Computed values

According to GGA-PBEsol, antipolar orthorhombic (Pbca) ZrO2 with La on 12.5% of the cation sites, Si on 6.25% of the cation sites and compensating vacancies on 3.12% of the O sites (stress-free, one quasi-random Zr26La4Si2O62 cell) (remark: not checked against measurements; the polar phase is strongly distorted) has a ΔE relative to the polar Pca2_1 phase of -6.5 meV per formula unit.

At the RPBE//r²SCAN+rVV10 level, a neutral Sn atom on Ge's site in clean Ge(001)-2x1 (lateral cell area of 1.28 nm²) (remark: r2SCAN+rVV10 missed its lab check) shows a segregation energy from layer 9 to the surface layer, negative if favorable of -0.51 eV, an E_seg(9→2), negative = favourable of -0.21 eV, a segregation energy from layer 9 to layer 3 (between dimer rows), negative if favorable of -0.20 eV, a ΔE(9→4) between dimer rows, negative when favorable of -0.12 eV, a ΔE(9→4) under a dimer row, negative when favorable of 0.02 eV and an E_seg, 9th → 6th layer (negative if favorable) of -0.03 eV.

At the r²SCAN on HSE06 geometries level, Mg on Sn's site in rutile SnO2 (P42/mnm) (charge +1, spin 3/2, about Cs symmetry, nucleus: Sn with 6 O at 2.02 to 2.20 Å, 2.2 Å from the atom with the most spin, mean of 2 alike) (remark: a lower, rearranged state exists; the ground state is unsure) shows a Voronoi spin population of the atom of -0.008 electrons.

At the HSE level, Al in place of Si in the a-SiO2 stack between Mo(110) electrodes, with an added 1.8 O/nm² (site in the amorphous SiO2 film with 4 O bonds, 9.2 Å from the electrode's outermost plane at interface 1, 8.9×10¹³ cm⁻²) (remark: one site in one model) shows an equilibrium defect charge state at the electrode's Fermi level of -1 e, a number of electrons transferred from the defect to the electrode (Bader) of -0.37, a nearest-neighbor distance of the Al atom, to O of 1.71 Å and a Bader partial charge of Al of 2.59 e.

According to r²SCAN+rVV10, an isolated Cl adatom on the bare AlN(10-10) surface (remark: not checked against measurements) has an adatom binding energy relative to the free atom (negative = bound) of -3.263 eV.

According to RPBE//rev-vdW-DF2, the reaction CH2C(C)CH* → CH2CC* + CH* on Ru/Si-terminated CsCl-type RuSi(110) (remark: not checked against measurements) has a ΔrE for separately adsorbed species of 0.05 eV.

According to GGA-PBEsol, substitutional vanadium in fcc Rh (remark: this method missed its lab check) has a formation energy relative to the unstrained crystal at -1.5% hydrostatic volume strain of -27 meV, a formation energy relative to the unstrained crystal at +1.5% hydrostatic volume strain of 24 meV, a formation energy relative to the unstrained crystal at -2% biaxial strain in the (111) plane of -62 meV, a formation energy relative to the unstrained crystal at +2% biaxial strain in the (111) plane of 37 meV, a strain-induced shift in formation energy, uniaxial stress along [100], ε = -1% of -8 meV and a strain-induced shift in formation energy, uniaxial stress along [100], ε = +1% of 5 meV.

According to HSE, interstitial W (W_i) in monoclinic B4C (Cm) (Δμi = 0 for all elements, relative to the elemental phases) (remark: a lower state may be missing; a hybrid suits this metal reservoir poorly; not checked against measurements) has an E_form at the VBM (q = -2) of 13.64 eV and an E_form at the VBM (q = -3) of 17.29 eV.

At the r²SCAN+rVV10 level, Ta in place of Al at the 180° domain wall on (10-10) in wurtzite AlN (the zigzag inversion boundary IDB*, charge +2, one defect per 93 Å² of wall, wall moving held flat) (remark: not checked against measurements) shows a pristine-wall migration barrier for the same area of wall of 3.109 eV.

According to GGA-PBEsol, wurtzite-type GaN with calcium substituted on 4.17% and silicon on 4.17% of the cation sites (unstressed, disorder represented by a single Ga44Ca2Si2N48 quasirandom cell) (remark: not checked against measurements) has a static dielectric constant perpendicular to c at fixed strain of 10.30 and an εzz (static, z ∥ c) at constant strain of 11.35.

At the transition-state theory on r²SCAN+rVV10 level, the reaction RuO4 → RuO3* + O* at a full inhibitor layer of butylamine (bound by BuNH2 → C4H10N* + ½ H2; 6.1 per nm²) on clean Cu(111) surface (1.48 nm² supercell, gas pressure 10 Pa) (remark: not checked against measurements; from a constrained structure, not a true saddle; the adsorbed precursor is ionized, so this holds only at about one per cell; the rate leaves out the wait in a deeper state, so may be far too fast; the top may be a constrained point on the way into the layer; with estimated vibrations) shows a log10 of the net rate per site in s⁻¹ at 150 °C, ignoring competing reactions of -5.6, a log10 of the net rate per site in s⁻¹ at 250 °C, ignoring competing reactions of -4.5 and a log10 of the net rate per site in s⁻¹ at 350 °C, ignoring competing reactions of -3.6.

According to LDA, antipolar orthorhombic (Pbca) ZrO2 with Ba on 3.12% of the cation sites and compensating vacancies on 1.56% of the O sites (clamped to the polar phase's (001) plane at +2% biaxial strain, in its own lowest orientation, one quasi-random Zr31BaO63 cell) (remark: not checked against measurements) has an energy referenced to the polar Pca21 film of -27.3 meV per formula unit.

At the HSE06+rVV10 on r²SCAN+rVV10 geometries level, one Zr atom on free-standing pristine monolayer 1T-SnS2 (where it lands, in a periodic sheet of 48 atoms) (remark: the spin state depends on the k-mesh) shows an energy of the highest occupied state referenced to the atom-side vacuum level of -4.92 eV and an absolute LUMO level on the vacuum scale, atom side of -4.63 eV.

At the PBE0-D3(BJ)//ωB97X-D3(BJ) level, the gas-phase dissociative ionization e⁻ + InMe2(NEtMe) → InMe(NEtMe)⁺ + CH3 + 2 e⁻ (remark: not checked against measurements) shows a reaction threshold energy from thermochemistry at 0 K of 8.49 eV.

At the DD-PBE0 on HSE06 geometries level, N substituting for O (NO) in ferroelectric orthorhombic HfO2 (charge +2, spin 1/2, on the O site with 3 Hf at a mean 2.10 Å, about C1 symmetry, nucleus: Hf with 6 O at 2.05 to 2.20 Å and 1 N at 2.20 Å, 2.2 Å from the atom with the most spin) (remark: the electron may be partly the host's own) shows a Voronoi spin population of the atom of -0.007 electrons.

According to B2GP-PLYP-D3(BJ)//ωB97X-D3(BJ), CF2⁻ formation by electron attachment to gas-phase COF2 with loss of a neutral oxygen atom (remark: not checked against measurements) has a reaction threshold energy from thermochemistry at 0 K of 6.53 eV.